Calculated properties

Crystal; Space group; System; Method; Remark; E_surf [J/m²]
S1 Si1 Zr1; #129; (100) face, d_slab = 16.0 Å; PBEsol; doubtful: it includes the strain energy of another functional's geometry; 1.80